Calculated properties

DD-r²SCANH run on RbKPdBr4 (Pmmm), neutral K-on-Rb antisite, 28-atom cell finished: calculated E_gap (HOMO-LUMO) = 4.289 eV
r²SCAN+SOC run on MgCu2GeTe4 (I-42m), Hg substituting for Cu, 1 in 10 finished: calculated E_gap (HOMO-LUMO) = 0.000 eV
LC-ωPBE run on SrZrGe2O7 (C2), Sb on the Ge site (Sb_Ge), sublattice concentration 1/6 finished: calculated E_gap (HOMO-LUMO) = 7.052 eV, net magnetic moment of the simulation cell (spin only) = 1 Bohr magnetons, maximum local spin moment = 0.181 Bohr magnetons
DFT (r2SCAN) run on SiO2 (Ama2), P substituting for O (site 3 of 3), 1 in 24 finished: calculated E_gap (HOMO-LUMO) = 2.158 eV